Simulation summary

When the Ga primary knock-on atom (PKA) in gallium(III) antimonide (GaSb) in F-43m (single 6.31 eV recoil event, 4 Sb nearest neighbours, 144-atom supercell at 0 K, initial velocity ~3° from [-1-1-1] and 68° from the vector to one of those neighbours, aimed to miss the Sb atom 4.5 Å ahead by 2.3 Å) is calculated with r2SCAN molecular dynamics, the primary knock-on atom (PKA) kinetic energy E_k at a simulation time of 650.3 fs is 0.01 eV.